When SrCo2GeN (Cmcm) is calculated with PET-OMat-S (machine-learned potential), the lowest ω_opt(Γ) (< 0 if imaginary) is 115.0 cm-1.
We ran MACE-MPA-0 (machine-learned potential) on Mg3Ge2 (P43212) (remark: doubtful: it relaxed to a cell whose proportions differ from the given one's by over 8%) and found that its lowest ω_opt(Γ) (< 0 if imaginary) is 45.64 cm-1.
When NaRuPb2O6 (P21/c) is calculated with SevenNet-l3i5 (machine-learned potential), the lowest ω_opt(Γ) (< 0 if imaginary) is 48.74 cm-1.
When BaMgBiF (P4/nmm) is calculated with PBEsol, the lowest ω_opt(Γ) (< 0 if imaginary) is 58.34 cm-1.
We ran LDA on FeNiTe (P-3m1) and found that its lowest ω_opt(Γ) (< 0 if imaginary) is 72.27 cm-1.
We ran PET-OMAD-S (machine-learned potential) on ZrPdAg (P63/mmc) and found that its lowest ω_opt(Γ) (< 0 if imaginary) is -32.89 cm-1.
We ran PET-OMat-S (machine-learned potential) on CsScCdCl6 (P312) and found that its lowest ω_opt(Γ) (< 0 if imaginary) is 41.56 cm-1.
We ran PBEsol on Fe4PdNi7 (P-1) and found that its lowest ω_opt(Γ) (< 0 if imaginary) is 105.4 cm-1.
We ran WC on Rb2Se5 (C2/m) and found that its lowest ω_opt(Γ) (< 0 if imaginary) is 49.14 cm-1.
When Ti3Co2Au3 (P-62m) is calculated with PBEsol, the lowest ω_opt(Γ) (< 0 if imaginary) is 73.57 cm-1.
We ran EAM (force field) on MoFe4 (I4/m) and found that its lowest ω_opt(Γ) (< 0 if imaginary) is 171.3 cm-1.
When Y3PtAl3Ge2 (P-62m) is calculated with MACE-MPA-0 (machine-learned potential), the lowest ω_opt(Γ) (< 0 if imaginary) is 79.39 cm-1.
We ran PET-MAD-S 1.6 (machine-learned potential) on Y2Pd6B (R-3m) (remark: doubtful) and found that its lowest ω_opt(Γ) (< 0 if imaginary) is 59.93 cm-1.
We ran PBEsol on Rb2OsCl4Br2 (I4/mmm) and found that its lowest ω_opt(Γ) (< 0 if imaginary) is 31.37 cm-1.
We ran PET-MAD-S 1.6 (machine-learned potential) on Cd3Hg2Se2Te3 (Cm) and found that its lowest ω_opt(Γ) (< 0 if imaginary) is 15.99 cm-1.
When Sr2CdPAs (Cmc21) is calculated with PBEsol, the lowest ω_opt(Γ) (< 0 if imaginary) is 70.48 cm-1.
When Ga2Al5N7 (C2/m) is calculated with PET-MAD-S 1.6+D3(BJ) (machine-learned potential), the lowest ω_opt(Γ) (< 0 if imaginary) is 194.0 cm-1.
When SiSTe (P21/c) is calculated with PET-OMAD-S+D3(BJ) (machine-learned potential), the lowest ω_opt(Γ) (< 0 if imaginary) is 46.41 cm-1.
When Hf3MnIr2 (P4/mmm) is calculated with PBEsol, the lowest ω_opt(Γ) (< 0 if imaginary) is 64.28 cm-1.
When NiPtBi2 (P-3m1) is calculated with PET-OMat-S (machine-learned potential), the lowest ω_opt(Γ) (< 0 if imaginary) is 82.06 cm-1.
When HfZrNb2Sn2 (I4mm) is calculated with PET-OMat-S (machine-learned potential), the lowest ω_opt(Γ) (< 0 if imaginary) is 68.10 cm-1.
We ran PBEsol on KBa2BiO5 (Immm) and found that its lowest ω_opt(Γ) (< 0 if imaginary) is -30.90 cm-1.
We ran MACE-MPA-0 (machine-learned potential) on Sn3AsTe2 (I4/mmm) and found that its lowest ω_opt(Γ) (< 0 if imaginary) is -41.03 cm-1.
We ran PBEsol on Sc3RuPd2 (P4/mmm) and found that its lowest ω_opt(Γ) (< 0 if imaginary) is 82.18 cm-1.
When Sc2SiTe (R-3m) is calculated with PBEsol, the lowest ω_opt(Γ) (< 0 if imaginary) is 145.4 cm-1.
When ScHfAu4 (P4/mmm) is calculated with PBEsol, the lowest ω_opt(Γ) (< 0 if imaginary) is 64.55 cm-1.
When La2Ni3Ge (P-6m2) is calculated with PBEsol, the lowest ω_opt(Γ) (< 0 if imaginary) is 76.49 cm-1.
We ran PET-MAD-S 1.6 (machine-learned potential) on BaIrP (Cmce) and found that its lowest ω_opt(Γ) (< 0 if imaginary) is 50.52 cm-1.
We ran SevenNet-0 (machine-learned potential) on HfNbTi2C4 (Cm) and found that its lowest ω_opt(Γ) (< 0 if imaginary) is 127.3 cm-1.
We ran PET-OMAD-S (machine-learned potential) on Pt5PdGe2Si (Amm2) and found that its lowest ω_opt(Γ) (< 0 if imaginary) is 50.71 cm-1.
When WRu2Ga (P4/mmm) is calculated with PBEsol, the lowest ω_opt(Γ) (< 0 if imaginary) is 156.9 cm-1.
When Pt2Ni5 (I4/mmm) is calculated with MEAM (force field), the lowest ω_opt(Γ) (< 0 if imaginary) is 71.16 cm-1.